{"formula": "U2NiAgSn2", "sg": "P-6m2", "xc": "AM05", "computed band gap [eV]": 0.00}
{"formula": "lanthanum yttrium lutetium oxide (La2Y3LuO9)", "sg": "P3m1", "xc": "LAK", "computed band gap [eV]": 4.63}
{"formula": "lanthanum scandium zinc nitride (LaSc2ZnN)", "sg": "P4/mmm", "xc": "mBEEF", "computed band gap [eV]": 0.00}
{"formula": "CsKMg2BiSb", "sg": "Aem2", "case": "in the RbKMg2BiSb lattice", "xc": "HSE06", "computed band gap [eV]": 1.43}
{"formula": "Pt-Li compound Pt5Li", "sg": "P4/mmm", "xc": "OFR2", "computed band gap [eV]": 0.00}
{"formula": "silver vanadium selenide (Ag3VSe4)", "sg": "P-42m", "xc": "PBEsol", "computed band gap [eV]": 0.23}
{"formula": "In4GaAs3Bi2", "sg": "Imm2", "xc": "LDA", "computed band gap [eV]": 0.00}
{"formula": "ordered Ga0.5Al0.5As", "sg": "P-4m2", "xc": "GW (G0W0@PBE)", "computed band gap [eV]": 1.77}
{"formula": "Pd-Ni-In compound Pd2NiIn", "sg": "P4/mmm", "xc": "MS1", "computed band gap [eV]": 0.00}
{"formula": "FrCrTe2", "sg": "R-3m", "case": "on the lattice of FrCrSe2", "xc": "PBEsol", "computed band gap [eV]": 0.00}
{"formula": "cesium cobalt trichloride", "sg": "P6_3/mmc", "case": "under biaxial strain of +2.25% in the (0001) plane, other dimensions fixed", "xc": "r²SCAN", "computed band gap [eV]": 0.71}
{"formula": "ordered TlAlSe0.5S1.5", "sg": "C2/m", "xc": "HSE06", "computed band gap [eV]": 2.83}
{"formula": "ordered In0.2Ga0.8P0.4As0.6", "sg": "Imm2", "case": "-3% uniaxial deformation along [010], cell otherwise fixed", "xc": "SG4", "computed band gap [eV]": 0.70}
{"formula": "Fe6PtNi2", "sg": "P-3m1", "xc": "PBEsol", "computed band gap [eV]": 0.00}
{"formula": "La-Au-Pb compound LaAuPb", "sg": "P6_3mc", "case": "[1-100]–[0001] shear strain: +0.75%", "xc": "mBJ", "computed band gap [eV]": 0.00}
{"formula": "Mn-Pd compound Mn3Pd", "sg": "Imm2", "xc": "PBEsol", "computed band gap [eV]": 0.00}
{"formula": "SnAu2SbBi2", "sg": "Cm", "xc": "HISS+SOC", "computed band gap [eV]": 0.00}
{"formula": "barium titanium arsenide (BaTiAs2)", "sg": "P6_3/mmc", "xc": "LDA", "computed band gap [eV]": 0.00}
{"formula": "yttrium oxide (Y3O)", "sg": "P6_322", "xc": "PBEsol+U", "computed band gap [eV]": 0.00}
{"formula": "Ta2MoSe4Te2", "sg": "P3m1", "xc": "LDA", "computed band gap [eV]": 0.00}
{"formula": "RaPtCl6", "sg": "R-3m", "case": "+1.5% biaxial strain in the (0001) plane, other dimensions held", "xc": "HSE06", "computed band gap [eV]": 3.09}
{"formula": "Mg5PbSSe5", "sg": "R3", "xc": "HSE06", "computed band gap [eV]": 2.29}
{"formula": "Hf-Pd-In compound Hf4Pd5In", "sg": "P4/mmm", "xc": "HSE06", "computed band gap [eV]": 0.00}
{"formula": "Cs2TlAlCl6", "sg": "Fm-3m", "xc": "HSE06", "computed band gap [eV]": 4.83}